r²SCAN gives PdCoHf4P2 [Pm] a states at Fermi level with spin-orbit coupling of 0.51 per eV per atom.
r²SCAN predicts that Au2Nb4Ta3 [C2/m] has a states at Fermi level with spin-orbit coupling of 0.84 per eV per atom.